r²SCAN gives a Zn atom (with a share of the trapped electrons; neighbours O at 2.01, 2.07 and 2.07 Å; nearest metal Ga at 2.40 Å; 1.41 Å from the defect) at an O vacancy holding one H (charge -1; as H on metal; the missing O was bonded to 2 In and 1 Zn; nearest metals Zn at 1.4 Å, Ga at 1.5 Å, In at 2.4 Å, Zn at 2.9 Å and Zn at 3.5 Å) in amorphous phase of InGaZnO₄ (3 K/ps quench) (remark: not checked against measurements; a learned potential made the glass; metals trap two of the electrons, and in HSE06 such forms are almost never as stable as charge +1; without the cell's charged background, about 0.2 eV higher per unit of positive charge; with the core hole its sign may differ) an initial-state Zn 1s binding-energy shift (relative to its element's mean in the defect-free film) of 0.53 eV and an initial-state Zn 1s binding-energy shift (relative to the same atom without the defect) of 0.44 eV.